GdPaO4 (gadolinium protactinium oxide) (space group P4/mmm, no. 123)
functional: HSE06
calculated minimum direct energy gap: 4.17 eV

ZrPt5Si (zirconium platinum silicide) (space group P4/mmm, no. 123), (113) facet
functional: r2SCAN
E_vac − EF: 5.06 eV

InAlS3 (indium aluminum sulfide) (space group P61, no. 169), (11-20) facet
functional: r2SCAN
surface formation energy: 0.50 J/m2

La6Ac2O10NF (space group P2/m, no. 10)
functional: HSE06
calculated minimum direct energy gap: 3.67 eV
calculated band gap with SOC: 3.55 eV

Fe2Mo3O12 (iron molybdenum oxide) (space group P21/c, no. 14)
functional: r²SCAN+U
maximum local moment m_max: 4.03 μB
saturation magnetization: 0.00 T
FM stabilisation energy against the most favourable competing order: -7 meV per magnetic atom
experimental value: ordered moment 4.34 μB (monoclinic, for Fe, 2 K, average over the Fe sites, powder neutron diffraction)

Cs5AsSe4 (space group P21, no. 4)
functional: HSE06+D3
calculated minimum direct energy gap: 2.54 eV
calculated band gap with SOC: 2.31 eV
volumetric mass density: 4.57 g/cc
energy above the convex hull of competing phases: 46 meV atom⁻¹

Zr20Ge16O (space group C2/m, no. 12), NSP calculation
functional: r2SCAN
average volume per atom: 18.8 Å³/atom

LuPa3N4 (lutetium protactinium nitride) (space group R-3m, no. 166), (01-15) facet
functional: r2SCAN
E_vac − EF: 2.26 eV

Fe2NiPd (space group Pmma)
functional: r2SCAN
net magnetic moment μ: 1.80 Bohr magnetons per atom

Zn2MoO4 (zinc molybdenum oxide) (space group P4122, no. 91)
functional: r2SCAN
volumetric mass density: 6.37 g/cc
energy above the convex hull of competing phases: 104 meV atom⁻¹
crystal binding energy relative to isolated atoms: 4.60 eV per atom

Ga7SiCN7 (space group R3m)
functional: r2SCAN
average volume per atom: 11.3 Å³/atom

LiCd2In5As4Te4 (space group P-421m, no. 113)
functional: r2SCAN
volumetric mass density: 5.39 g/cc
energy above the convex hull of competing phases: 23 meV atom⁻¹
crystal binding energy relative to isolated atoms: 2.78 eV per atom

V2Ge2C (space group P63/mmc, no. 194)
functional: r2SCAN
heat of formation: -0.35 eV per atom

Hf2TiSnO8 (hafnium titanium tin oxide) (space group P2, no. 3)
functional: HSE06
calculated band gap Eg: 4.97 eV

ordered In0.5Ga0.5AlO3 (space group C2/c, no. 15)
functional: HSE06
calculated minimum direct energy gap: 3.56 eV
calculated band gap with SOC: 3.56 eV
volumetric mass density: 4.79 g/cc
energy above the convex hull of competing phases: 98 meV atom⁻¹

pyrochlore Y2V2O7
functional: r²SCAN+U
maximum local moment m_max: 0.85 μB
saturation magnetization: 0.19 T
FM stabilisation energy against the most favourable competing order: 6 meV per magnetic atom

KCuS (space group Cmcm)
functional: r²SCAN+rVV10
average volume per atom: 26.4 Å³/atom

CaCdHf2O6 (calcium cadmium hafnium oxide) (space group R-3, no. 148)
functional: r2SCAN
net magnetic moment μ: 0.00 Bohr magnetons per atom

Hf2TaMoC4 (hafnium tantalum molybdenum carbide) (space group R-3m, no. 166), (01-114) facet
functional: the study of adsorption in HSE06 (starting from r²SCAN's structures)
adsorption energy E_ads of H at the HSE06 level: -1.15 eV

AcP (space group Fm-3m)
functional: the study of doping limits (r²SCAN, against HSE06's band edges)
p-type doping limit relative to the valence band maximum: -0.19 eV
upper limit of the Fermi level under n-type doping, measured down from the CBM: -2.39 eV

SbSi2As9Te3Se3 (space group R3, no. 146)
functional: r2SCAN
calculated band gap Eg: 1.18 eV

YThRu2 (space group Amm2)
functional: r2SCAN
shear modulus G: 22 GPa
modulus of elasticity in tension: 62 GPa

AgCu3O4 (silver copper oxide) (space group Pmmm, no. 47)
functional: r2SCAN
bulk modulus: 137 GPa

ZnGa3ON3 (space group P1, no. 1)
functional: the study of doping limits (r²SCAN, against HSE06's band edges)
upper limit of the Fermi level under n-type doping, measured down from the CBM: 0.12 eV
p-type doping limit relative to the valence band maximum: 2.17 eV